Q: What does PBEsol ΔSCF on r2SCAN+rVV10 geometries give for an In atom (bonded to 3 Cl, and to O of the surface) of intact adsorbed InCl3 on amorphous SiO2 with 4.1 OH groups/nm² (0.69 nm⁻² coverage) (remark: its lab check passed, but had no case like this; one small patch, and a learned potential made the glass; the surface is metastable, as it has a lower form; its calibration, in a metal, may not carry over)?
A: The core-level In 3d5/2 binding energy (from the vacuum level of the adsorbate-free surface, calibrated to one measured line) is 451.57 eV.

Task: estimate the PBEsol ΔSCF on r2SCAN+rVV10 geometries result for a surface In atom (bonded to 4 O, and to Cl of the adsorbate; 0.9 Å below the adsorbate-free surface's top heavy atom; one of 2 alike) beside the adsorbed product of the step MoO2Cl2 → MoO2Cl* + Cl* on pristine bixbyite-type In2O3(111) (0.56 nm⁻² coverage) (remark: its lab check passed, but had no case like this; its calibration, in a metal, may not carry over; the product may have lower forms).
Answer: core-level In 3d5/2 binding energy (from the vacuum level of the adsorbate-free surface, calibrated to one measured line) 449.79 eV

Task: estimate the r2SCAN ΔSCF on r2SCAN+rVV10 geometries result for a surface In atom (bonded to 3 P, and to O of the adsorbate; 0.5 Å below the adsorbate-free surface's top heavy atom; one of 2 alike) beside the adsorbed product of the step MoO2Cl2 → MoO2Cl* + Cl* on bare InP(110) (coverage 0.68 per nm²) (remark: its lab check passed, but had no case like this; its calibration, in a metal, may not carry over; the product may have lower forms).
Answer: core-level In 3d5/2 binding energy (from the vacuum level of the adsorbate-free surface, calibrated to one measured line) 449.27 eV

Q: What does PBEsol ΔSCF on r2SCAN+rVV10 geometries give for a surface In atom (bonded to 3 O; 0.9 Å below the adsorbate-free surface's top heavy atom) beside reacted AlMe2Cl (split into CH3AlCl (on O) and CH3 (on O)) on bare non-crystalline InGaZnO4 (0.86 nm⁻² coverage) (remark: its lab check passed, but had no case like this; one small patch, and a learned potential made the glass; its calibration, in a metal, may not carry over; other products may be lower)?
A: The core-level In 3d5/2 binding energy (from the vacuum level of the adsorbate-free surface, calibrated to one measured line) is 450.80 eV.

Q: What does PBEsol ΔSCF on r2SCAN+rVV10 geometries give for an In atom (in ClIn; bonded to Cl, and to 3 Ru of the surface) of reacted InCl3 (split into ClIn (on Ru) and 2 × Cl (on Ru)) on bare Ru(0001) (coverage 0.99 per nm²) (remark: its lab check passed, but had no case like this; its calibration, in a metal, may not carry over; other products may be lower)?
A: The core-level In 3d5/2 binding energy (from the Fermi level, calibrated to one measured line) is 443.95 eV.

Q: What does PBEsol ΔSCF on r2SCAN+rVV10 geometries give for an In atom (in CH3In; bonded to C, and to 3 Cu of the surface) of reacted InMe3 (split into CH3In (on Cu) and 2 × CH3 (on Cu)) on pristine copper (111) substrate (1.14 nm⁻² coverage) (remark: its lab check passed, but had no case like this; its calibration, in a metal, may not carry over; other products may be lower)?
A: The core-level In 3d5/2 binding energy (from the Fermi level, calibrated to one measured line) is 444.13 eV.

Q: What does HSE06 ΔSCF on r2SCAN+rVV10 geometries give for an In atom (bonded to 3 N of the surface) of reacted InMe3 (split into In (on N) and 3 × CH3 (on Si)) on bare β-Si3N4(0001) (coverage 0.67 per nm²) (remark: its lab check passed, but had no case like this; the surface is metastable, as it has a lower form; its calibration, in a metal, may not carry over; other products may be lower)?
A: The core-level In 3d5/2 binding energy (from the vacuum level of the adsorbate-free surface, calibrated to one measured line) is 451.11 eV.

Task: estimate the PBEsol ΔSCF on r2SCAN+rVV10 geometries result for an In atom (bonded to 3 Cl, and to 2 O of the surface) of intact adsorbed InCl3 on hydroxylated alpha-phase Al2O3 (0001) with 15.3 × 10¹⁴ bridging OH groups per cm² (0.73 nm⁻² coverage) (remark: its lab check passed, but had no case like this; its calibration, in a metal, may not carry over).
Answer: core-level In 3d5/2 binding energy (from the vacuum level of the adsorbate-free surface, calibrated to one measured line) 449.20 eV